DFT results

Within HISS, (V_As + S) near the interface of cation-terminated In0.5Ga0.5As(001) with overlying Al2O3 (distance into In0.5Ga0.5As from interface 1: 2.0 Å (upper cation-terminated (001) face of In0.5Ga0.5As, Al2O3 overlayer)) (remark: one site in one model; shallow levels aren't counted) is found to have a defect charge q stable over the whole In0.5Ga0.5As bandgap of 1 e.